Calculated properties

When Li4BiNiO6 (C2) is calculated with r2SCAN+U, the O 2p orbital occupancy per atom is 5.1 and the VBM-referenced center of mass of the occupied O 2p partial DOS is -2.69 eV.
We ran DFT (r2SCAN) on Al2CuNiRh4 (No. 123) and found that its Al 3p orbital occupancy per atom is 2.1 and its occupied Al 3p band centre relative to E_F is -3.80 eV.
When Au4GaMn (No. 2) is calculated with DFT (r2SCAN), the Mn 3d orbital occupancy per atom is 5.5, the occupied Mn 3d band centre relative to E_F is -3.57 eV, the Au 5d orbital occupancy per atom is 9.7, the occupied Au 5d band centre relative to E_F is -4.91 eV, the Ga 4s orbital occupancy per atom is 1.4 and the occupied Ga 4s band centre relative to E_F is -6.71 eV.
We ran r2SCAN+rVV10 on As2SbSr2 (No. 127) and found that its Sb 5s orbital occupancy per atom is 1.8, its occupied Sb 5s band centre relative to E_F is -8.85 eV, its Sb 5p orbital occupancy per atom is 3.3, its occupied Sb 5p band centre relative to E_F is -2.58 eV, its As 4s orbital occupancy per atom is 1.8 and its occupied As 4s band centre relative to E_F is -9.96 eV.
When Fr3O2Tl (No. 11) is calculated with r2SCAN+rVV10, the Tl 6s orbital occupancy per atom is 1.6, the VBM-referenced center of mass of the occupied Tl 6s partial DOS is -4.61 eV, the Tl 6p orbital occupancy per atom is 1.2, the VBM-referenced center of mass of the occupied Tl 6p partial DOS is -1.66 eV, the O 2p orbital occupancy per atom is 5.2 and the VBM-referenced center of mass of the occupied O 2p partial DOS is -1.04 eV.
When CoSi2Y2 (No. 12) is calculated with DFT (r2SCAN), the Y 4d orbital occupancy per atom is 2.2, the occupied Y 4d band centre relative to E_F is -2.20 eV, the Co 3d orbital occupancy per atom is 7.9, the occupied Co 3d band centre relative to E_F is -1.81 eV, the Si 3p orbital occupancy per atom is 3.0 and the occupied Si 3p band centre relative to E_F is -2.75 eV.
When IrO6PuSr (No. 163) is calculated with r2SCAN+U, the O 2p orbital occupancy per atom is 4.8 and the VBM-referenced center of mass of the occupied O 2p partial DOS is -3.42 eV.
We ran r2SCAN+rVV10 on C2H6BF4N5 (P-1) and found that its C 2p orbital occupancy per atom is 1.9, its VBM-referenced center of mass of the occupied C 2p partial DOS is -7.10 eV, its H 1s orbital occupancy per atom is 0.4, its VBM-referenced center of mass of the occupied H 1s partial DOS is -8.43 eV, its B 2p orbital occupancy per atom is 0.8 and its VBM-referenced center of mass of the occupied B 2p partial DOS is -7.70 eV.
We ran r2SCAN+rVV10 on C6H6S6 (No. 14) and found that its C 2p orbital occupancy per atom is 3.2, its H 1s orbital occupancy per atom is 0.6, its VBM-referenced center of mass of the occupied H 1s partial DOS is -6.58 eV, its S 3p orbital occupancy per atom is 4.0 and its VBM-referenced center of mass of the occupied S 3p partial DOS is -3.68 eV.
When BaLaCrTiO6 (Pmma) is calculated with r2SCAN+U, the Cr 3d orbital occupancy per atom is 4.1, the VBM-referenced center of mass of the occupied Cr 3d partial DOS is -2.46 eV, the Ti 3d orbital occupancy per atom is 1.9, the VBM-referenced center of mass of the occupied Ti 3d partial DOS is -4.22 eV, the O 2p orbital occupancy per atom is 5.0 and the VBM-referenced center of mass of the occupied O 2p partial DOS is -3.27 eV.
When FeSc3Si3 (No. 62) is calculated with DFT (r2SCAN), the Sc 3d orbital occupancy per atom is 2.0, the occupied Sc 3d band centre relative to E_F is -2.00 eV, the Fe 3d orbital occupancy per atom is 6.8, the occupied Fe 3d band centre relative to E_F is -2.42 eV, the Si 3p orbital occupancy per atom is 3.2 and the occupied Si 3p band centre relative to E_F is -3.21 eV.
When YSc2Cu4Ge2Si2 (Immm) is calculated with DFT (r2SCAN), the Y 4d orbital occupancy per atom is 2.3, the occupied Y 4d band centre relative to E_F is -2.76 eV, the Sc 3d orbital occupancy per atom is 1.9, the occupied Sc 3d band centre relative to E_F is -2.30 eV, the Cu 3d orbital occupancy per atom is 9.7 and the occupied Cu 3d band centre relative to E_F is -3.68 eV.